First-principles data

When Hf₂V₃Fe (P6₃/mmc) is calculated with DFT-HSE06, the theoretical bandgap is 0.00 eV.
We ran r²SCAN+D3(BJ)-ATM on InGa₃Al₂P₆ (100) (C2) (5.9 Å film) and found that its surface energy is 1.12 J m-2.
We ran PBEsol+D3 on the (100) surface of In4PAs3 (Pmn21) (10.7 Å film) and found that its E_vac − E_VBM is 4.94 eV.
We ran DFT-r2SCAN on a V_S⁰ center in La₅Pb₃S (P6₃/mcm) (36-atom cell) and found that its average outward movement of the atoms coordinating the defect site is -0.002 Å and its maximum atomic displacement in the host lattice is 0.060 Å.
When an Al_Cd center (site 4 of 6) in Cd₆STe₅ (P3m1) (1 in 18) is calculated with DFT-r2SCAN, the energy of substitution is 1.06 eV.
When an Ag_Cu center in YCuSnS₃ (Ama2) (1 in 6) is calculated with r²SCAN+rVV10 (remark: doubtful: it includes the strain energy of another functional's geometry), the energy of substitution is 0.51 eV.
Experiment gives TiO2 (anatase, I41/amd) a mean surface energy of 0.74 J/m² (anhydrous surface). When the (110) surface of anatase TiO2 (I41/amd) (5.3 Å film) is calculated with DFT (LDA), the surface energy is 1.34 J m-2.
We ran r²SCAN+SOC on a Pb_Ga center (site 1 of 2) in Zn₃Ga₂Ge₃N₈ (Cmm2) (1 in 4) (remark: doubtful: it includes the strain energy of another functional's geometry) and found that its energy of substitution is 4.00 eV.
When CaMg₂Ti₂O₇ (Imm2) is calculated with DFT-r2SCAN, the a-axis lattice constant is 3.917 Å, the b lattice parameter is 16.31 Å and the c lattice constant is 4.136 Å.
When ZrAu₂Al (10-10) (P6₃/mmc) (3.8 Å film) is calculated with DFT-PBEsol, the workfunction is 4.08 eV.
We ran DFT-PBEsol on In substituting for Ag in Ag (Fm-3m) (1 in 27) and found that its energy of substitution is -0.19 eV.
When InAl₄AsSb₄ (11-20) (R3m) (8.7 Å film) is calculated with r²SCAN+D3(BJ)-ATM, the surface energy is 0.65 J m-2.
When ordered GaSb₀.₇₅As₀.₂₅ (Amm2) is calculated with DFT-r2SCAN, the average nearest-neighbor distance around Sb (CN = 4) is 2.646 Å.
We ran DFT-r2SCAN on In substituting for Nb in NbTe4 (C2/c) (1 in 6) and found that its energy of substitution is 2.17 eV.
We ran TM on a sheet of SnI₂O₆F₂ (P2₁) (1 layer) and found that its electron affinity is 3.50 eV.
We ran DFT-PBEsol on RhPt₄ (0001) (R-3m) (11.2 Å film) and found that its workfunction is 5.70 eV.
We ran DFT (LDA) on In₂HfSiO₇ (Cm) (remark: doubtful) and found that its mh* (harmonic average over directions) is 2.610 m₀.
When CuTiO₃ (P-1) is calculated with r²SCAN+rVV10 (remark: doubtful), the largest local magnetic moment (spin contribution) is 0.677 μ_B.
We ran OFR2 on Zr₂CrN₃ (Immm) and found that its mean density of states in a window of roughly ±0.2 eV centred on EF is 0.278 states/eV per atom, its spin polarization near the Fermi level is -13.49 % and its largest local magnetic moment (spin contribution) is 2.733 μ_B.
When Ba₃Ga₂ (110) (C2/c) (12.3 Å film) is calculated with DFT-HSE06, the theoretical bandgap is 0.00 eV.
We ran PBEsol+DMFT on YRuZn₂ (100) (I4/mmm) (4.0 Å film) and found that its maximum dynamically screened moment of a d shell in the paramagnetic state is 0.109 μ_B, its largest instantaneous d-shell magnetic moment is 1.400 μ_B and its quasiparticle mass renormalization is 1.087.
We ran SevenNet-0 (machine-learned potential) on Ru₄CuAl₅ (P4/m) and found that its Voigt–Reuss–Hill shear modulus is 52.30 GPa, its E_VRH is 141.7 GPa, its elastic modulus C11 is 222.0 GPa, its elastic modulus C12 is 127.1 GPa, its elastic modulus C13 is 129.8 GPa and its elastic modulus C33 is 240.7 GPa.
We ran PET-MAD-S 1.6 (machine-learned potential) on MgY₃Ir₂ (P4/mmm) and found that its mean atomic volume is 22.6 Å^3/atom.
When a Lu_Pd center in pyrite-type PdN₂ (1 in 8) is calculated with SG4 (remark: doubtful), the energy of substitution is -2.95 eV.